Compound	System	Method	Remark	Result
the aqueous equilibrium [Ru(OH)4(H2O)2] + HF ⇌ [RuF(OH)3(H2O)2] + H2O	-	PBE0-D3(BJ)/SMD//B3LYP-D4 with 12 explicit outer waters	not checked against measurements, and ωB97M-V/SMD's mean absolute error on binding constants is 1.8 log units	log10 equilibrium constant (25 °C) 1.3
substitution step from [Si(C3H2O4)(OH)3]⁻ to [Si(C3H2O4)2(OH)(H2O)]⁻ in water (C3H4O4 consumed, H2O released)	ligand, in any protonation state: malonate	ωB97M-V/C-PCM//B3LYP-D4 with no outer waters	not checked against measurements, and ωB97M-V/SMD's mean absolute error on binding constants is 8.1 log units	log10 equilibrium constant (25 °C) -0.7
reaction [Hf(C3H2O4)(OH)2(H2O)3] + C3H4O4 ⇌ [Hf(C3H2O4)2(H2O)3] + 2 H2O in aqueous solution	ligand, in any protonation state: malonate	ωB97M-V/C-PCM//B3LYP-D4 with no outer waters	not checked against measurements, and ωB97M-V/SMD's mean absolute error on binding constants is 8.1 log units	log10 equilibrium constant (25 °C) 4.6
substitution step from [SbF(OH)5]⁻ to [SbF2(OH)4]⁻ in water (HF consumed, H2O released)	-	ωB97M-V/SMD//B3LYP-D4 with no outer waters	not checked against measurements, and ωB97M-V/SMD's mean absolute error on binding constants is 8.1 log units	log10 equilibrium constant (25 °C) 7.6; standard-state reaction Gibbs free energy (25 °C) -43.6 kJ mol⁻¹